Relaxed structures from a DFT study of a Si vacancy near the interface of pseudomorphic Ge on Si(001)

They can include metastable forms and reference structures, such as a clean host or a free molecule. Learned potentials proposed many of the starting structures, and made any amorphous part.

A periodic cell (Ge120Si119), relaxed in r2SCAN:
239
Lattice="12.174 0 0 0 12.174 0 0 0 33.8162" pbc="T T T"
Ge 7.918 0.613 0.683
Ge 11.567 1.825 0.698
Ge 3.043 3.039 0.695
Ge 6.697 4.258 0.687
Ge 10.351 5.476 0.695
Ge 1.827 6.689 0.698
Ge 5.476 7.902 0.683
Ge 9.13 9.129 0.692
Ge 0.61 10.344 0.699
Ge 4.264 11.56 0.692
Ge 3.654 1.212 2.161
Ge 7.304 2.433 2.157
Ge 10.957 3.651 2.165
Ge 2.436 4.864 2.165
Ge 6.088 6.082 2.158
Ge 9.739 7.303 2.161
Ge 1.218 8.517 2.165
Ge 4.87 9.729 2.155
Ge 8.524 10.959 2.155
Ge 0.001 12.171 2.164
Ge 1.828 0.604 3.624
Ge 5.48 1.822 3.621
Ge 9.129 3.039 3.623
Ge 0.609 4.257 3.626
Ge 4.264 5.474 3.623
Ge 7.913 6.692 3.621
Ge 11.565 7.909 3.625
Ge 3.046 9.126 3.623
Ge 6.697 10.344 3.616
Ge 10.347 11.562 3.623
Ge 9.738 1.213 5.088
Ge 1.218 2.43 5.089
Ge 4.871 3.648 5.087
Ge 8.521 4.866 5.087
Ge 0 6.083 5.09
Ge 3.655 7.3 5.088
Ge 7.305 8.52 5.085
Ge 10.956 9.736 5.088
Ge 2.436 10.952 5.088
Ge 6.087 12.168 5.084
Ge 7.912 0.602 6.551
Ge 11.565 1.821 6.551
Ge 3.046 3.039 6.551
Ge 6.696 4.256 6.552
Ge 10.347 5.473 6.551
Ge 1.828 6.691 6.551
Ge 5.481 7.91 6.551
Ge 9.13 9.126 6.551
Ge 0.609 10.343 6.551
Ge 4.263 11.56 6.551
Ge 3.654 1.213 8.016
Ge 7.304 2.429 8.016
Ge 10.955 3.647 8.016
Ge 2.437 4.865 8.016
Ge 6.087 6.083 8.016
Ge 9.737 7.299 8.016
Ge 1.217 8.517 8.016
Ge 4.871 9.736 8.018
Ge 8.52 10.95 8.018
Ge 0 12.169 8.016
Ge 1.828 0.603 9.478
Ge 5.479 1.821 9.482
Ge 9.129 3.039 9.481
Ge 0.609 4.256 9.477
Ge 4.263 5.472 9.481
Ge 7.912 6.69 9.482
Ge 11.564 7.908 9.478
Ge 3.045 9.124 9.479
Ge 6.696 10.342 9.486
Ge 10.347 11.561 9.479
Ge 9.739 1.214 10.945
Ge 1.219 2.43 10.941
Ge 4.872 3.646 10.948
Ge 8.519 4.864 10.948
Ge 12.171 6.08 10.941
Ge 3.651 7.297 10.945
Ge 10.953 9.734 10.942
Ge 2.437 10.951 10.942
Ge 7.299 8.512 10.951
Ge 6.091 12.173 10.951
Ge 7.916 0.611 12.418
Ge 11.567 1.822 12.405
Ge 3.043 3.037 12.408
Ge 6.696 4.255 12.418
Ge 10.348 5.473 12.408
Ge 1.824 6.688 12.405
Ge 5.474 7.898 12.418
Ge 9.127 9.128 12.407
Ge 0.608 10.342 12.401
Ge 4.263 11.556 12.407
Ge 3.653 1.208 13.869
Ge 7.314 2.438 13.891
Ge 10.96 3.647 13.872
Ge 2.429 4.862 13.872
Ge 6.074 6.071 13.891
Ge 9.736 7.301 13.869
Ge 1.214 8.516 13.864
Ge 4.869 9.73 13.875
Ge 8.52 10.953 13.875
Ge 0.001 12.168 13.864
Ge 1.825 0.598 15.328
Ge 5.476 1.817 15.334
Ge 0.608 4.254 15.339
Ge 7.913 6.692 15.334
Ge 11.564 7.911 15.328
Ge 3.038 9.122 15.329
Ge 6.695 10.342 15.338
Ge 10.351 11.561 15.329
Ge 9.149 3.051 15.353
Ge 4.241 5.457 15.354
Ge 9.75 1.209 16.805
Ge 1.213 2.419 16.799
Ge 4.845 3.617 16.821
Ge 8.542 4.891 16.819
Ge 0.001 6.09 16.798
Ge 3.639 7.3 16.804
Ge 7.309 8.517 16.804
Ge 10.964 9.738 16.796
Ge 2.425 10.946 16.796
Ge 6.078 12.166 16.805
Si 7.915 0.603 18.199
Si 11.575 1.814 18.22
Si 3.018 2.979 18.247
Si 6.694 4.254 18.18
Si 10.369 5.527 18.244
Si 1.815 6.693 18.218
Si 5.473 7.906 18.199
Si 9.143 9.133 18.208
Si 0.608 10.341 18.216
Si 4.245 11.55 18.209
Si 7.28 2.429 19.535
Si 2.433 4.849 19.55
Si 6.108 6.08 19.534
Si 3.589 1.125 19.641
Si 10.954 3.659 19.55
Si 9.796 7.38 19.635
Si 1.218 8.526 19.591
Si 4.864 9.731 19.558
Si 8.522 10.952 19.556
Si 12.17 12.155 19.593
Si 5.459 1.795 20.905
Si 9.099 3.072 20.883
Si 0.607 4.253 20.913
Si 4.29 5.436 20.881
Si 7.929 6.714 20.904
Si 3.056 9.098 20.943
Si 6.694 10.342 20.897
Si 10.331 11.583 20.942
Si 1.77 0.432 21.082
Si 11.614 8.069 21.072
Si 9.687 1.258 22.235
Si 3.705 7.25 22.233
Si 1.191 2.397 22.271
Si 4.869 3.625 22.256
Si 8.521 4.886 22.256
Si 0.024 6.112 22.269
Si 7.324 8.536 22.253
Si 6.064 12.149 22.254
Si 11.055 9.994 22.523
Si 2.329 10.675 22.539
Si 7.884 0.604 23.613
Si 11.514 1.81 23.603
Si 3.032 3.024 23.604
Si 6.695 4.256 23.606
Si 10.357 5.49 23.604
Si 1.876 6.704 23.598
Si 5.505 7.909 23.612
Si 9.14 9.176 23.622
Si 4.249 11.51 23.626
Si 1.378 8.739 24.676
Si 12.023 11.963 24.692
Si 3.619 1.178 24.949
Si 9.774 7.339 24.947
Si 7.28 2.429 24.966
Si 10.94 3.653 24.962
Si 2.451 4.864 24.961
Si 6.112 6.086 24.965
Si 4.916 9.726 24.991
Si 8.481 10.963 24.99
Si 1.714 0.481 26.148
Si 11.682 8.044 26.138
Si 5.447 1.808 26.314
Si 9.113 3.047 26.316
Si 0.609 4.259 26.296
Si 4.278 5.47 26.316
Si 7.946 6.709 26.313
Si 3.06 9.124 26.28
Si 10.335 11.571 26.281
Si 6.699 10.345 26.36
Si 1.183 2.359 27.578
Si 0.038 6.164 27.572
Si 10.977 9.745 27.622
Si 2.417 10.948 27.624
Si 6.072 0.002 27.688
Si 9.736 1.221 27.658
Si 4.867 3.638 27.673
Si 8.526 4.88 27.672
Si 3.655 7.298 27.656
Si 7.322 8.515 27.688
Si 7.915 0.606 29.026
Si 11.567 1.819 29.008
Si 3.012 2.998 28.976
Si 6.697 4.258 29.029
Si 10.383 5.52 28.973
Si 1.827 6.698 29.007
Si 5.479 7.912 29.025
Si 9.163 9.126 29.014
Si 0.61 10.345 29.009
Si 4.232 11.564 29.015
Si 10.976 3.675 30.346
Si 2.417 4.844 30.346
Si 3.641 1.213 30.381
Si 7.311 2.434 30.387
Si 6.082 6.083 30.386
Si 9.753 7.304 30.38
Si 1.218 8.521 30.377
Si 4.86 9.739 30.377
Si 8.535 10.951 30.377
Si 0.002 12.17 30.377
Si 1.822 0.604 31.749
Si 5.476 1.823 31.74
Si 9.148 3.057 31.726
Si 0.61 4.258 31.739
Si 4.246 5.46 31.726
Si 7.918 6.694 31.738
Si 11.572 7.911 31.749
Si 3.04 9.125 31.746
Si 6.697 10.345 31.734
Si 10.354 11.565 31.746
Si 9.748 1.227 33.094
Si 1.216 2.433 33.104
Si 4.866 3.647 33.099
Si 8.527 4.87 33.099
Si 0.004 6.083 33.104
Si 3.645 7.289 33.094
Si 7.305 8.52 33.097
Si 10.959 9.738 33.106
Si 2.434 10.951 33.106
Si 6.089 12.17 33.097

A periodic cell (Ge120Si119, charge -1, net moment 1 μB), relaxed in r2SCAN:
239
Lattice="12.174 0 0 0 12.174 0 0 0 33.8162" pbc="T T T"
Ge 7.888 0.6 0.678
Ge 11.551 1.819 0.694
Ge 3.023 3.032 0.694
Ge 6.67 4.244 0.684
Ge 10.338 5.468 0.693
Ge 1.813 6.688 0.691
Ge 5.45 7.888 0.676
Ge 9.102 9.128 0.679
Ge 0.593 10.342 0.694
Ge 4.239 11.557 0.692
Ge 9.724 7.302 2.149
Ge 4.851 9.722 2.147
Ge 3.641 1.21 2.163
Ge 7.29 2.425 2.154
Ge 10.949 3.646 2.163
Ge 2.425 4.863 2.159
Ge 6.074 6.075 2.154
Ge 1.208 8.516 2.158
Ge 8.504 10.953 2.152
Ge 12.163 12.169 2.162
Ge 1.816 0.605 3.624
Ge 5.47 1.819 3.621
Ge 9.119 3.037 3.616
Ge 0.602 4.258 3.623
Ge 4.252 5.472 3.621
Ge 7.904 6.688 3.613
Ge 11.552 7.91 3.614
Ge 3.034 9.125 3.621
Ge 6.68 10.336 3.611
Ge 10.333 11.561 3.616
Ge 9.734 1.215 5.083
Ge 1.216 2.434 5.088
Ge 4.868 3.648 5.085
Ge 8.519 4.866 5.081
Ge 12.169 6.088 5.083
Ge 3.65 7.301 5.085
Ge 7.301 8.516 5.08
Ge 10.951 9.738 5.082
Ge 2.432 10.954 5.086
Ge 6.082 12.165 5.081
Ge 7.91 0.604 6.545
Ge 11.563 1.825 6.548
Ge 6.696 4.26 6.548
Ge 10.346 5.477 6.546
Ge 1.824 6.696 6.548
Ge 5.479 7.912 6.548
Ge 9.128 9.128 6.545
Ge 0.606 10.347 6.547
Ge 4.26 11.564 6.55
Ge 3.044 3.043 6.55
Ge 0.006 0.002 8.013
Ge 3.659 1.219 8.015
Ge 7.31 2.434 8.011
Ge 10.962 3.654 8.013
Ge 2.441 4.872 8.013
Ge 6.094 6.088 8.013
Ge 9.745 7.305 8.012
Ge 1.223 8.524 8.013
Ge 4.877 9.74 8.014
Ge 8.527 10.957 8.012
Ge 1.834 0.612 9.477
Ge 5.487 1.83 9.478
Ge 9.138 3.046 9.476
Ge 0.617 4.263 9.477
Ge 4.27 5.482 9.477
Ge 7.921 6.699 9.477
Ge 11.573 7.915 9.477
Ge 3.052 9.133 9.477
Ge 6.704 10.352 9.478
Ge 10.355 11.568 9.476
Ge 6.104 0.008 10.944
Ge 9.755 1.223 10.941
Ge 1.234 2.441 10.943
Ge 4.886 3.659 10.944
Ge 8.537 4.875 10.942
Ge 0.016 6.092 10.943
Ge 3.668 7.31 10.943
Ge 7.319 8.527 10.942
Ge 10.971 9.744 10.941
Ge 2.451 10.963 10.942
Ge 7.932 0.62 12.408
Ge 11.582 1.834 12.404
Ge 3.062 3.05 12.407
Ge 6.714 4.27 12.409
Ge 10.364 5.486 12.406
Ge 1.845 6.7 12.407
Ge 5.496 7.921 12.408
Ge 9.147 9.138 12.405
Ge 0.625 10.354 12.403
Ge 4.279 11.573 12.406
Ge 0.025 0.01 13.867
Ge 3.68 1.228 13.872
Ge 7.333 2.45 13.876
Ge 10.982 3.663 13.87
Ge 2.463 4.878 13.875
Ge 6.112 6.098 13.875
Ge 9.761 7.314 13.871
Ge 1.24 8.53 13.867
Ge 4.894 9.75 13.872
Ge 8.545 10.968 13.869
Ge 1.853 0.619 15.328
Ge 5.509 1.837 15.336
Ge 9.162 3.063 15.34
Ge 0.635 4.272 15.333
Ge 4.291 5.486 15.34
Ge 7.939 6.711 15.338
Ge 11.59 7.924 15.331
Ge 3.066 9.141 15.329
Ge 6.723 10.362 15.334
Ge 10.373 11.578 15.328
Ge 6.125 0.014 16.807
Ge 9.774 1.231 16.799
Ge 1.252 2.446 16.798
Ge 4.913 3.661 16.811
Ge 8.562 4.894 16.813
Ge 0.03 6.101 16.8
Ge 3.679 7.318 16.799
Ge 7.339 8.542 16.806
Ge 10.991 9.755 16.796
Ge 2.466 10.97 16.796
Si 7.957 0.621 18.216
Si 11.601 1.839 18.206
Si 3.079 3.054 18.207
Si 6.746 4.267 18.223
Si 10.389 5.51 18.227
Si 1.854 6.711 18.209
Si 5.506 7.933 18.202
Si 9.172 9.154 18.211
Si 0.642 10.367 18.205
Si 4.292 11.58 18.204
Si 0.043 0.018 19.571
Si 3.686 1.229 19.568
Si 7.368 2.44 19.591
Si 10.993 3.666 19.564
Si 2.465 4.88 19.562
Si 6.123 6.108 19.555
Si 9.796 7.352 19.59
Si 1.252 8.544 19.565
Si 4.901 9.758 19.566
Si 8.581 10.977 19.581
Si 1.863 0.625 20.942
Si 5.519 1.834 20.927
Si 0.639 4.268 20.927
Si 4.295 5.494 20.914
Si 7.95 6.721 20.915
Si 3.07 9.157 20.931
Si 6.74 10.363 20.916
Si 9.208 3.034 20.969
Si 11.621 7.986 20.976
Si 10.41 11.589 20.962
Si 6.146 0.011 22.285
Si 1.232 2.445 22.306
Si 4.895 3.664 22.276
Si 8.548 4.887 22.265
Si 0.027 6.107 22.27
Si 3.684 7.321 22.272
Si 7.356 8.547 22.283
Si 2.462 10.974 22.314
Si 9.869 1.223 22.372
Si 11.072 9.834 22.39
Si 7.978 0.621 23.641
Si 3.064 3.048 23.638
Si 6.721 4.271 23.624
Si 10.361 5.507 23.618
Si 1.85 6.71 23.624
Si 5.516 7.93 23.627
Si 9.189 9.171 23.644
Si 4.308 11.575 23.635
Si 11.715 1.777 23.817
Si 0.713 10.525 23.842
Si 3.649 1.205 24.968
Si 7.317 2.439 24.977
Si 10.959 3.684 24.968
Si 2.427 4.876 24.984
Si 6.1 6.092 24.98
Si 9.761 7.324 24.988
Si 1.26 8.537 24.983
Si 4.911 9.745 24.995
Si 8.638 11.001 25.015
Si 0.468 0.218 25.537
Si 5.47 1.811 26.313
Si 9.138 3.049 26.336
Si 0.586 4.28 26.342
Si 4.265 5.465 26.327
Si 7.924 6.703 26.335
Si 11.586 7.939 26.339
Si 6.759 10.368 26.335
Si 3.073 9.121 26.359
Si 10.494 11.631 26.388
Si 1.07 2.236 27.387
Si 2.265 11.05 27.416
Si 9.697 1.218 27.717
Si 4.83 3.616 27.668
Si 8.501 4.864 27.689
Si 12.158 6.104 27.691
Si 3.655 7.28 27.689
Si 7.3 8.522 27.693
Si 10.949 9.744 27.715
Si 6.046 12.162 27.68
Si 2.911 2.918 28.863
Si 4.114 11.557 28.895
Si 7.861 0.6 29.048
Si 11.555 1.831 29.004
Si 6.657 4.246 29.032
Si 10.331 5.475 29.045
Si 1.816 6.682 29.04
Si 5.466 7.906 29.041
Si 0.64 10.342 28.997
Si 9.117 9.123 29.053
Si 3.596 1.19 30.319
Si 2.389 4.779 30.303
Si 4.802 9.765 30.325
Si 7.272 2.43 30.401
Si 10.944 3.64 30.388
Si 6.065 6.073 30.395
Si 9.72 7.296 30.408
Si 1.209 8.52 30.387
Si 8.495 10.953 30.4
Si 12.161 12.162 30.356
Si 1.802 0.596 31.73
Si 5.421 1.809 31.715
Si 9.111 3.034 31.748
Si 0.595 4.245 31.74
Si 4.212 5.427 31.701
Si 3.029 9.123 31.742
Si 6.639 10.348 31.718
Si 10.34 11.561 31.739
Si 7.89 6.682 31.761
Si 11.556 7.908 31.751
Si 9.725 1.208 33.102
Si 1.201 2.419 33.099
Si 4.838 3.632 33.089
Si 8.506 4.856 33.112
Si 12.165 6.076 33.1
Si 3.626 7.271 33.072
Si 7.265 8.523 33.088
Si 10.94 9.735 33.103
Si 2.416 10.95 33.098
Si 6.051 12.169 33.087

A periodic cell (Ge120Si119, charge -1, net moment 1 μB), relaxed in r2SCAN:
239
Lattice="12.174 0 0 0 12.174 0 0 0 33.8162" pbc="T T T"
Ge 7.877 0.604 0.681
Ge 11.539 1.822 0.694
Ge 3.015 3.037 0.694
Ge 6.661 4.252 0.685
Ge 10.325 5.474 0.693
Ge 1.804 6.693 0.694
Ge 5.444 7.896 0.678
Ge 9.089 9.13 0.678
Ge 0.58 10.346 0.693
Ge 4.231 11.561 0.692
Ge 4.844 9.728 2.149
Ge 3.632 1.214 2.163
Ge 7.281 2.43 2.154
Ge 10.938 3.65 2.162
Ge 2.417 4.867 2.16
Ge 6.065 6.081 2.155
Ge 9.713 7.307 2.15
Ge 1.198 8.521 2.159
Ge 8.494 10.955 2.153
Ge 12.153 12.173 2.162
Ge 1.807 0.607 3.623
Ge 5.461 1.823 3.622
Ge 9.111 3.039 3.617
Ge 0.593 4.26 3.623
Ge 4.244 5.476 3.622
Ge 7.894 6.691 3.616
Ge 11.543 7.912 3.615
Ge 3.025 9.128 3.621
Ge 6.672 10.339 3.614
Ge 10.325 11.562 3.617
Ge 9.726 1.216 5.083
Ge 1.207 2.435 5.088
Ge 4.86 3.651 5.086
Ge 8.511 4.868 5.083
Ge 12.161 6.089 5.083
Ge 3.641 7.304 5.086
Ge 7.292 8.519 5.082
Ge 10.943 9.739 5.083
Ge 2.424 10.956 5.087
Ge 6.074 12.169 5.082
Ge 7.903 0.605 6.547
Ge 11.556 1.825 6.548
Ge 6.688 4.26 6.549
Ge 10.339 5.477 6.548
Ge 1.816 6.697 6.548
Ge 5.47 7.913 6.55
Ge 9.121 9.128 6.548
Ge 0.599 10.347 6.548
Ge 3.036 3.044 6.551
Ge 4.252 11.565 6.55
Ge 12.173 0.002 8.014
Ge 3.652 1.22 8.015
Ge 7.303 2.435 8.013
Ge 10.955 3.653 8.014
Ge 2.434 4.873 8.014
Ge 6.086 6.088 8.014
Ge 9.738 7.305 8.014
Ge 1.216 8.524 8.014
Ge 4.869 9.742 8.015
Ge 8.52 10.957 8.013
Ge 1.828 0.61 9.478
Ge 5.48 1.829 9.479
Ge 9.131 3.045 9.477
Ge 0.611 4.262 9.478
Ge 4.263 5.481 9.479
Ge 7.914 6.697 9.478
Ge 11.567 7.913 9.478
Ge 3.045 9.133 9.479
Ge 6.697 10.351 9.48
Ge 10.348 11.566 9.477
Ge 6.098 0.006 10.946
Ge 9.748 1.221 10.942
Ge 1.228 2.439 10.944
Ge 4.88 3.657 10.945
Ge 8.53 4.873 10.943
Ge 0.01 6.089 10.944
Ge 3.661 7.309 10.945
Ge 7.312 8.526 10.943
Ge 10.964 9.742 10.942
Ge 2.445 10.961 10.944
Ge 7.926 0.617 12.41
Ge 11.576 1.829 12.405
Ge 3.057 3.046 12.409
Ge 6.708 4.267 12.41
Ge 10.359 5.482 12.406
Ge 1.84 6.696 12.409
Ge 5.49 7.918 12.409
Ge 9.14 9.135 12.406
Ge 0.619 10.351 12.405
Ge 4.274 11.57 12.409
Ge 0.019 0.005 13.869
Ge 3.676 1.224 13.876
Ge 7.328 2.447 13.878
Ge 10.976 3.657 13.871
Ge 2.458 4.873 13.877
Ge 6.106 6.095 13.876
Ge 9.757 7.31 13.87
Ge 1.234 8.526 13.869
Ge 4.889 9.746 13.875
Ge 8.539 10.963 13.87
Ge 1.848 0.613 15.33
Ge 5.507 1.831 15.34
Ge 9.157 3.058 15.343
Ge 0.629 4.264 15.333
Ge 4.288 5.479 15.342
Ge 7.936 6.705 15.337
Ge 11.584 7.919 15.332
Ge 3.062 9.135 15.33
Ge 6.719 10.356 15.338
Ge 10.368 11.572 15.33
Ge 6.123 0.008 16.811
Ge 9.77 1.224 16.8
Ge 1.247 2.439 16.799
Ge 4.911 3.655 16.815
Ge 8.557 4.891 16.814
Ge 0.023 6.092 16.799
Ge 3.675 7.312 16.799
Ge 7.339 8.534 16.807
Ge 10.985 9.749 16.799
Ge 2.462 10.963 16.798
Si 7.956 0.614 18.222
Si 11.595 1.832 18.208
Si 3.075 3.046 18.207
Si 6.746 4.26 18.228
Si 10.381 5.508 18.23
Si 1.847 6.701 18.204
Si 5.507 7.921 18.2
Si 9.168 9.149 18.219
Si 0.636 10.36 18.207
Si 4.29 11.572 18.205
Si 0.036 0.011 19.573
Si 3.681 1.22 19.569
Si 7.37 2.432 19.598
Si 10.982 3.66 19.562
Si 2.459 4.873 19.558
Si 6.12 6.098 19.562
Si 9.794 7.348 19.601
Si 1.244 8.53 19.561
Si 4.905 9.745 19.559
Si 8.581 10.973 19.592
Si 1.858 0.613 20.941
Si 5.517 1.825 20.925
Si 0.626 4.266 20.918
Si 4.288 5.479 20.915
Si 7.947 6.715 20.924
Si 3.073 9.133 20.91
Si 6.735 10.356 20.92
Si 9.21 3.024 20.983
Si 11.62 7.99 20.988
Si 10.41 11.586 20.977
Si 6.147 0.007 22.286
Si 1.219 2.443 22.294
Si 4.885 3.648 22.277
Si 8.541 4.876 22.275
Si 0.021 6.098 22.27
Si 3.682 7.308 22.27
Si 7.361 8.546 22.29
Si 2.47 10.941 22.285
Si 9.884 1.218 22.399
Si 11.095 9.845 22.413
Si 7.975 0.616 23.647
Si 3.048 3.021 23.627
Si 6.706 4.258 23.626
Si 10.357 5.498 23.624
Si 1.849 6.687 23.621
Si 5.514 7.925 23.625
Si 4.294 11.573 23.614
Si 9.198 9.179 23.651
Si 11.742 1.761 23.848
Si 0.756 10.543 23.858
Si 3.411 1.11 24.964
Si 7.236 2.409 24.983
Si 10.934 3.661 24.972
Si 2.41 4.847 24.978
Si 6.086 6.085 24.979
Si 9.758 7.322 24.987
Si 1.26 8.525 24.961
Si 4.914 9.752 24.98
Si 8.675 11.016 25.029
Si 0.916 0.307 25.654
Si 5.325 1.77 26.28
Si 9.086 3.034 26.328
Si 0.567 4.26 26.348
Si 4.243 5.464 26.321
Si 7.914 6.702 26.33
Si 11.59 7.938 26.331
Si 3.066 9.124 26.337
Si 6.764 10.377 26.325
Si 10.59 11.676 26.344
Si 1.072 2.241 27.45
Si 2.258 11.024 27.461
Si 9.707 1.213 27.694
Si 4.803 3.607 27.658
Si 8.487 4.862 27.683
Si 12.152 6.098 27.687
Si 3.643 7.287 27.685
Si 7.295 8.528 27.682
Si 10.953 9.765 27.681
Si 6.026 12.17 27.661
Si 2.906 2.941 28.896
Si 4.116 11.568 28.909
Si 7.854 0.605 29.022
Si 11.532 1.844 29.023
Si 6.64 4.24 29.018
Si 10.319 5.478 29.039
Si 1.806 6.687 29.039
Si 5.459 7.91 29.033
Si 9.116 9.138 29.031
Si 0.608 10.342 29.015
Si 3.59 1.199 30.332
Si 2.381 4.796 30.322
Si 4.79 9.762 30.326
Si 7.266 2.43 30.389
Si 10.928 3.653 30.398
Si 6.053 6.071 30.384
Si 9.713 7.306 30.393
Si 1.2 8.519 30.391
Si 8.483 10.96 30.383
Si 12.143 12.172 30.367
Si 1.79 0.601 31.736
Si 5.419 1.813 31.717
Si 9.096 3.041 31.749
Si 0.582 4.255 31.748
Si 4.207 5.438 31.708
Si 7.881 6.688 31.747
Si 11.542 7.913 31.75
Si 3.019 9.126 31.747
Si 6.631 10.354 31.711
Si 10.319 11.566 31.74
Si 9.711 1.214 33.103
Si 1.191 2.426 33.102
Si 4.832 3.637 33.09
Si 8.493 4.865 33.108
Si 12.154 6.084 33.105
Si 3.619 7.278 33.079
Si 7.255 8.526 33.08
Si 10.925 9.74 33.101
Si 2.405 10.954 33.101
Si 6.044 12.172 33.087
